Computed values

At the rSCAN level, Sn2In2Se5 [Cm] shows a near-Fermi-level density of states (DOS, window half-width ≈ 0.4 eV) of 0.251 states/eV per atom. At the rev-vdW-DF2 level, S substituting for C (site 3 of 3) in Hf2CN [C2] (1 in 9) shows a near-Fermi-level density of states (DOS, window half-width ≈ 0.4 eV) of 0.224 states/eV per atom. According to DFT-PBE, Sn6Ge3PbSi2 [C2] has a near-Fermi-level density of states (DOS, window half-width ≈ 0.4 eV) of 0.098 states/eV per atom and a ΔH_mix relative to Sn2GeSi (P-4m2) and Sn2GePb (P-4m2) of 6.528 meV atom⁻¹. According to AM05, Cu3Au-type VPt3 has a near-Fermi-level density of states (DOS, window half-width ≈ 0.4 eV) of 1.036 states/eV per atom, a degree of spin polarisation around EF of 64.90 % and a maximum local spin moment of 1.340 Bohr magnetons. Experimentally, VPt3 (phase not stated) has an ordered moment of 1 μB (for V, 1.7 K, atomically ordered). At the DFT-PBEsol level, Mo substituting for Ta (site 1 of 3) in ZrTa6C7 [R-3m] (5.56% Mo) shows a near-Fermi-level density of states (DOS, window half-width ≈ 0.4 eV) of 0.307 states/eV per atom. According to optB88-vdW, a neutral vacancy on the Nb sublattice in NbMoS2Se2 [P-6m2] (24-atom cell) has a near-Fermi-level density of states (DOS, window half-width ≈ 0.4 eV) of 0.386 states/eV per atom. At the DFT-PBE level, orthorhombic TiNiSi [Pnma] shows a near-Fermi-level density of states (DOS, window half-width ≈ 0.4 eV) of 0.562 states/eV per atom. At the revPBE level, ordered W0.5Mo0.5C [P-3m1] shows a near-Fermi-level density of states (DOS, window half-width ≈ 0.4 eV) of 0.304 states/eV per atom. According to RPBE, Nb3Se2S4 [P1] (remark: doubtful) has a near-Fermi-level density of states (DOS, window half-width ≈ 0.4 eV) of 0.690 states/eV per atom. At the DFT-r2SCAN level, C substituting for N in Zr3N2 [R-3c] (1 in 12) shows a near-Fermi-level density of states (DOS, window half-width ≈ 0.4 eV) of 0.462 states/eV per atom. At the DFT-r2SCAN level, As substituting for In (next to 6 Te) in In4Te3 [R-3m] (1 in 16) shows a near-Fermi-level density of states (DOS, window half-width ≈ 0.4 eV) of 0.375 states/eV per atom. According to DFT-PBE, neutral La on the Y site (site 1 of 2) in LaY3P4 [I4/mmm] (32-atom cell) has a near-Fermi-level density of states (DOS, window half-width ≈ 0.4 eV) of 0.127 states/eV per atom. At the DFT-PBEsol level, Sb substituting for Ge (site 2 of 3) in ordered Si2.5Ge1.5C [Cm] (1 in 9) shows a near-Fermi-level density of states (DOS, window half-width ≈ 0.4 eV) of 0.140 states/eV per atom. According to optB88-vdW, hafnium disilicide [Fddd] has a near-Fermi-level density of states (DOS, window half-width ≈ 0.4 eV) of 0.320 states/eV per atom. At the DFT-PBE level, Pd2NiIr5Si8 [Cm] shows a near-Fermi-level density of states (DOS, window half-width ≈ 0.4 eV) of 0.176 states/eV per atom. According to SCAN, neutral O in an interstitial position in Rb2SbCl6 [Fm-3m] (36-atom cell) (remark: doubtful: the average over energy may be far from the value at the Fermi level itself, and can even change the other way) has a near-Fermi-level density of states (DOS, window half-width ≈ 0.4 eV) of 0.161 states/eV per atom. According to SCAN, Ti2HfCN2 [P-3m1] has a near-Fermi-level density of states (DOS, window half-width ≈ 0.4 eV) of 0.305 states/eV per atom. According to PBE+D3(BJ), Al substituting for Sn (site 4 of 4) in ordered SnS1.75Te0.25 [P3m1] (25% Al) has a near-Fermi-level density of states (DOS, window half-width ≈ 0.4 eV) of 0.316 states/eV per atom. According to PW91, Au substituting for Ni (site 2 of 5) in Fe3CoNi8 [Pmmm] (12.5% Au) has a near-Fermi-level density of states (DOS, window half-width ≈ 0.4 eV) of 0.913 states/eV per atom, a degree of spin polarisation around EF of -60.44 %, a total spin moment ms of the cell of 14.75 Bohr magnetons and a maximum local spin moment of 2.932 Bohr magnetons. At the GFN1-xTB (tight binding) level, neutral Se on the W site (site 2 of 2) in NbW2MoSe8 [Pmm2] (24-atom cell) shows a near-Fermi-level density of states (DOS, window half-width ≈ 0.4 eV) of 0.505 states/eV per atom. At the rev-vdW-DF2 level, NaCl-type lanthanum monoselenide shows a near-Fermi-level density of states (DOS, window half-width ≈ 0.4 eV) of 0.500 states/eV per atom. According to DFT-r2SCAN, Si3C2 [Cm] has a near-Fermi-level density of states (DOS, window half-width ≈ 0.4 eV) of 0.144 states/eV per atom. At the TPSS level, Zr3VC4 [Pm-3m] shows a near-Fermi-level density of states (DOS, window half-width ≈ 0.4 eV) of 0.380 states/eV per atom. At the DFT-PBE level, neutral Ti on the Cr site in TiCrC2 [R-3m] (28-atom cell) shows a near-Fermi-level density of states (DOS, window half-width ≈ 0.4 eV) of 0.503 states/eV per atom. According to DFT-r2SCAN, a neutral Si interstitial in alpha-ZrSi [Pnma] (32-atom cell) has a near-Fermi-level density of states (DOS, window half-width ≈ 0.4 eV) of 0.324 states/eV per atom. According to r2SCAN+SOC, neutral N in an interstitial position in C15 TaV2 (24-atom cell) (remark: doubtful) has a near-Fermi-level density of states (DOS, window half-width ≈ 0.4 eV) of 0.677 states/eV per atom. At the DFT-PBE level, neutral Al on the Pt site in FeSi-type AlPt (32-atom cell) shows a near-Fermi-level density of states (DOS, window half-width ≈ 0.4 eV) of 0.173 states/eV per atom. According to DFT-PBE, S substituting for N (site 2 of 4) in Zr8CN7 [P-1] (1 in 14) has a near-Fermi-level density of states (DOS, window half-width ≈ 0.4 eV) of 0.311 states/eV per atom. At the DFT-r2SCAN level, a neutral vacancy on the Ge sublattice (site 6 of 11) in Ge11C [P3m1] (36-atom cell) shows a near-Fermi-level density of states (DOS, window half-width ≈ 0.4 eV) of 0.228 states/eV per atom. According to DFT-PBE, Bi substituting for Te in NbWSe3Te [P3m1] (25% Bi) has a near-Fermi-level density of states (DOS, window half-width ≈ 0.4 eV) of 0.390 states/eV per atom. According to DFT-r2SCAN, NiCoAl4 [I422] has a near-Fermi-level density of states (DOS, window half-width ≈ 0.4 eV) of 0.443 states/eV per atom. According to BLYP, a neutral O interstitial in Si3C [P-4m2] (32-atom cell) has a near-Fermi-level density of states (DOS, window half-width ≈ 0.4 eV) of 0.122 states/eV per atom.